First-principles data

KMg4P3 (P4/mmm) by PBEsol => elastic constant C11 92.98 GPa, elastic constant C12 14.33 GPa, elastic constant C13 7.97 GPa, elastic constant C33 44.30 GPa, elastic constant C44 -0.19 GPa
Ir2 Nb1 (I4/mmm) by PET-OMat-S (machine-learned potential) (remark: doubtful: the cell is unstable against strain in DFT) => elastic constant C11 187.0 GPa, elastic constant C12 370.6 GPa, elastic constant C13 184.0 GPa, elastic constant C33 419.6 GPa, elastic constant C44 79.01 GPa
TaSi3C4 (R3m) by PBEsol (remark: doubtful: the cell is unstable against strain in DFT) => elastic constant C11 418.9 GPa, elastic constant C12 132.0 GPa, elastic constant C13 93.55 GPa, elastic constant C33 462.9 GPa, elastic constant C44 -99.60 GPa
Cd1 Ga1 Li1 Zn2 (I-4m2) by PET-MAD-S 1.6 (machine-learned potential) (remark: doubtful: the cell is unstable against strain in DFT) => elastic constant C11 32.73 GPa, elastic constant C12 66.77 GPa, elastic constant C13 42.57 GPa, elastic constant C33 100.2 GPa, elastic constant C44 14.22 GPa